First-principles data

Q: What does PET-OMat-S (machine-learned potential) give for NiRu2 (Cmcm)?
A: The compression modulus is 267 GPa.

Task: estimate the DFT-PBEsol result for PdNiGe (P-62m).
Answer: compression modulus 190 GPa

Task: estimate the DFT-PBEsol result for FeCaPN (P4/nmm).
Answer: compression modulus 145 GPa

Task: estimate the DFT-r2SCAN result for Cr4Ru8BeSn3 (Pm-3m) (remark: not the ground state).
Answer: compression modulus 204 GPa

Q: What does SevenNet-l3i5 (machine-learned potential) give for Ni2SnSe2S (C2/m)?
A: The compression modulus is 45 GPa.

Q: What does SevenNet-0 (machine-learned potential) give for Y4LaP5 (Immm)?
A: The compression modulus is 82 GPa.

Q: What does DFT-PBEsol give for PdCu2Pt3Rh3Ti3 (P-1)?
A: The compression modulus is 237 GPa.

Q: What does DFT-PBEsol give for AlY4Cl5 (C2/m)?
A: The compression modulus is 22 GPa.

Task: estimate the DFT-PBEsol result for Ag2RhF8 (C2/m).
Answer: compression modulus 36 GPa

Q: What does MACE-MPA-0 (machine-learned potential) give for AgCuBaO2 (C2/c)?
A: The compression modulus is 51 GPa.

Q: What does PET-MAD-S 1.6+D3(BJ) (machine-learned potential) give for Ag2MgSiTe4 (I-42m)?
A: The compression modulus is 46 GPa.

Task: estimate the PET-MAD-S 1.6 (machine-learned potential) result for ZnBaP (C2/m).
Answer: compression modulus 43 GPa

Q: What does PET-OMat-S (machine-learned potential) give for NiCo2TaSi5 (P3m1)?
A: The compression modulus is 159 GPa.

Task: estimate the MACE-MPA-0 (machine-learned potential) result for WTaZr2Si2 (Pmn21).
Answer: compression modulus 189 GPa

Q: What does PET-OMAD-S (machine-learned potential) give for Sn2Ge3SeTe4 (R3m)?
A: The compression modulus is 38 GPa.

Q: What does DFT-PBEsol give for Ni2Pt2Fe (R3m)?
A: The compression modulus is 241 GPa.